r2SCAN gives CaCu5-type Fe5Y in No. 191 an Y 4d electron count per atom (filled states) of 2.3, an occupied Y 4d band centre relative to E_F of -2.21 eV, a Fe 3d electron count per atom (filled states) of 6.7 and an occupied Fe 3d band centre relative to E_F of -2.41 eV.
r²SCAN+rVV10 gives monoclinic Cs4GeS6Sn in No. 8 a Cs 5p electron count per atom (filled states) of 6.0, an occupied Cs 5p band center relative to the valence band maximum of -7.35 eV, a Sn 5s electron count per atom (filled states) of 1.1, an occupied Sn 5s band center relative to the valence band maximum of -7.80 eV, a Sn 5p electron count per atom (filled states) of 2.0 and a Ge 4s electron count per atom (filled states) of 1.2.
r2SCAN gives tetragonal cerium bismuth plutonium oxide CeBiPuO2 in No. 107 an O 2p electron count per atom (filled states) of 4.6 and an occupied O 2p band centre relative to E_F of -5.00 eV.
r2SCAN gives monoclinic intermetallic HfTa2Sn in No. 11 a Hf 5d electron count per atom (filled states) of 3.1, an occupied Hf 5d band centre relative to E_F of -1.97 eV, a Ta 5d electron count per atom (filled states) of 4.0, an occupied Ta 5d band centre relative to E_F of -1.96 eV, a Sn 5s electron count per atom (filled states) of 1.3 and an occupied Sn 5s band centre relative to E_F of -8.37 eV.
r²SCAN+rVV10 gives ThBi in Pm-3m a Th 6d electron count per atom (filled states) of 2.8, a Th 5f electron count per atom (filled states) of 0.5, an occupied Th 5f band centre relative to E_F of -1.38 eV, a Bi 6s electron count per atom (filled states) of 1.6, an occupied Bi 6s band centre relative to E_F of -10.82 eV and a Bi 6p electron count per atom (filled states) of 3.4.
r2SCAN predicts that tetragonal intermetallic Sc4AgAl3 in No. 123 has a Sc 3d electron count per atom (filled states) of 1.9, an occupied Sc 3d band centre relative to E_F of -1.87 eV, an Ag 4d electron count per atom (filled states) of 9.7, an occupied Ag 4d band centre relative to E_F of -5.36 eV, an Al 3p electron count per atom (filled states) of 2.4 and an occupied Al 3p band centre relative to E_F of -2.69 eV.
r2SCAN gives tetragonal intermetallic Pd9AgBi2 in No. 123 a Pd 4d electron count per atom (filled states) of 9.4, an occupied Pd 4d band centre relative to E_F of -2.43 eV, an Ag 4d electron count per atom (filled states) of 9.8, an occupied Ag 4d band centre relative to E_F of -4.10 eV, a Bi 6s electron count per atom (filled states) of 1.7 and an occupied Bi 6s band centre relative to E_F of -11.16 eV.
r2SCAN predicts that SrLa3Pd8 in P3m1 has a La 5d electron count per atom (filled states) of 2.1, an occupied La 5d band centre relative to E_F of -2.68 eV, a La 4f electron count per atom (filled states) of 0.2, an occupied La 4f band centre relative to E_F of -2.38 eV, a Pd 4d electron count per atom (filled states) of 9.3 and an occupied Pd 4d band centre relative to E_F of -2.99 eV.